Calculated properties

According to rev-vdW-DF2, the band of the symmetric C-H stretch of CH3 bonded to In (2 modes per cell) at the reacting site after the step O-SiMe3* + InMe3 → O-InMe2* + SiMe4 (earlier: SiMe3(NMe2) binds at O-H and loses NMe2 as HNMe2) on hydroxylated α-cristobalite SiO₂(101) (single silanols, 4.9 OH/nm²) (cell area 1.6 nm²) (remark: such values missed their lab check in r2SCAN+rVV10; the product may have lower forms) has a harmonic band position averaged over modes with intensities as weights of 2959 cm-1.